{"compound": "Co3SiAl2", "space_group": "P4/mmm, no. 123", "method": "PET-OMat-S (machine-learned potential)", "bulk elastic modulus [GPa]": 185}
{"compound": "Ag4Al", "space_group": "Cmmm", "method": "LDA", "mean density of states in a window of roughly ±0.2 eV centred on EF [states/eV per atom]": 0.293}
{"compound": "CoTe", "space_group": "P6_3/mmc, no. 194", "method": "r²SCAN", "mean density of states in a window of roughly ±0.2 eV centred on EF [states/eV per atom]": 0.745, "average Fermi velocity [10⁵ m/s]": 3.572}
{"compound": "InNiBi", "space_group": "F-43m, no. 216", "system": "using the InNiSb cell parameters", "method": "r²SCAN", "magnetization M [μ_B/atom]": 0.00}